Simulation summary

[r²SCANh, of the electrons alone, at long wavelengths] Al2Te4O11 (P21/c): linear birefringence = 0.040, refractive index = 1.925
[DFT (r2SCAN)] cubic Na3SbSe4 (I-43m), (110) surface: IP = 4.74 eV
[HSE06+D3] AgAsS2 (Pnma): calculated VBM–CBM gap = 1.88 eV; vs measured: AgAsS2 (phase not stated): band gap 2.11 eV (295 K, indirect, polarization parallel to crystal axis, indirect absorption edge)
[DFT (r2SCAN)] L21 Ru₂FeSi, (1 1 1)-oriented surface: surface formation energy = 3.00 J m-2
[Boltzmann transport at a constant relaxation time (r²SCAN's bands fitted to HSE06's, with spin-orbit coupling)] tetragonal BeZnSi₂As₄ (I4̄, no. 82), temperature: 600, bands: hse06, doping: 19: Seebeck coefficient at 600 K and a hole concentration of 10¹⁹ cm⁻³ in the constant relaxation time approximation = 379 uV/K, m*_cond (10¹⁹ holes/cm³, 600 K) = 0.48 m_0, Nv*K* for 10¹⁹ holes/cm³ at T = 600 K = 2.8, peak thermoelectric power factor (PF) for holes at 600 K with a constant relaxation time of 10 fs = 33.2 μW/(cm K²), p-type PF_max (best axis, 600 K, τ = 10 fs) = 33.3 μW/(cm K²), p-type PF_best/PF_worst at 600 K and the optimal doping for the best axis = 1.0
[DFT (r2SCAN)] BeSiP2 (I-42d): κph,a (300 K, r2SCAN BTE) = 124.01 W m⁻¹ K⁻¹, lattice thermal conductivity along the b axis at 300 K (BTE, r2SCAN) = 124.01 W m⁻¹ K⁻¹, lattice thermal conductivity along [001] at 300 K obtained by solving the BTE with r2SCAN force constants = 131.52 W m⁻¹ K⁻¹, phonon mean-free-path at a normalised accumulated thermal conductivity of 0.5 at 300 K (Peierls–Boltzmann equation, r²SCAN) = 641.1 nm, isotopically pure average lattice thermal conductivity at 300 K (r2SCAN, BTE) = 128.82 W m⁻¹ K⁻¹, four-phonon contribution to the total scattering rate of heat-carrying phonons at 300 K (r2SCAN) = 5.13 %
[DFT (r2SCAN)] Li2Er2B2TeO10 (P21/c): volume = 11.1 Å³ per atom
[Boltzmann equation in r²SCAN+rVV10, with Os's mass set to 102.9] monoclinic OsSbSe (P2₁/c, no. 14), temperature: 300, mass of: Os, mass: 102.9: relative coherence contribution to the lattice thermal conductivity at 300 K (BTE, r2SCAN, one element's mass changed) = 0.38 %, Γ_4ph/Γ_total of heat-carrying phonons at 300 K (r2SCAN, BTE, mass of one element changed) = 2.2 %, mean free path Λ50 at which the normalized cumulative κ_lat reaches 0.5 (r²SCAN BTE, one element's mass modified, T = 300 K) = 100.2 nm, lattice thermal conductivity along the a axis at 300 K from the Boltzmann transport equation in r2SCAN with the atomic mass of one element changed = 24.74 W m⁻¹ K⁻¹, b-axis lattice thermal conductivity at 300 K (BTE, r2SCAN) with the atomic mass of one element changed = 23.35 W m⁻¹ K⁻¹, c-axis lattice thermal conductivity at 300 K from the Boltzmann transport equation in r2SCAN with the atomic mass of one element altered = 24.15 W m⁻¹ K⁻¹
[r²SCAN+rVV10] orthorhombic Ba₂CuSn₃ (Fmmm, no. 69): volume = 32.2 Å³ per atom
[DFT (r2SCAN)] CaF2 (Pnma): magnetization M = 0.00 μ_B/atom
[full matrix elements in PBEsol, on HSE06's bands] monoclinic InAlTe₃ (Cc, no. 9): electron mobility calculated with full electron–phonon matrix elements = 180 cm²/(V s), μp (full-matrix-element calculation) = 42 cm²/(V s)
[G₀W₀@r²SCAN] orthorhombic Ba₂Sc₂O₅ (Pbam, no. 55): calculated minimum direct gap minus fundamental gap from G0W0, excluding exciton binding = 0.13 eV